Calculated properties

Task: estimate the GW (G0W0 from r²SCAN) result for MoCaF6 (R-3).
Answer: distance between the two spins' valence tops 4.41 eV, quasiparticle weight at valence top 0.71 and quasiparticle weight at conduction bottom 0.70